Formula; Space group; Case; Method; Remark; Result
trigonal Ga2AlAs3(11-20) surface; P3m1, no. 156; 6.0 Å film; DFT (r2SCAN); -; E_surf 0.81 J m-2
monoclinic Pt3Au(001) surface; C2/c, no. 15; 6.9 Å film; DFT (PBEsol); -; theoretical E_gap 0.00 eV
rhombohedral PbCdTe2; R-3m, no. 166; Sb_Pb, 1 in 7; DFT (r2SCAN); doubtful: it includes the strain energy of another functional's geometry; energy of substitution 1.16 eV
monoclinic SnBiSbTe4; C2/m, no. 12; freestanding sheet, 1 layer; rev-vdW-DF2; -; VBM depth below vacuum 5.17 eV
InN; F-43m; (110) surface, 3.5 Å film; DFT (PBE); doubtful: it includes the strain energy of another functional's geometry; E_surf 1.11 J m-2
orthorhombic PtPd5Si3; Amm2, no. 38; -; MACE-MPA-0 (machine-learned potential); -; mean atomic volume 14.6 Å³/atom
orthorhombic IrPtGeSi(100) surface; Pmn21, no. 31; 3.6 Å film; PW91; -; near-Fermi-level density of states (DOS, window half-width ≈ 0.2 eV) 0.479 states/eV per atom
rutile HfO2(001) surface; -; 4.8 Å film; LAK; doubtful: it includes the strain energy of another functional's geometry; E_surf 2.59 J m-2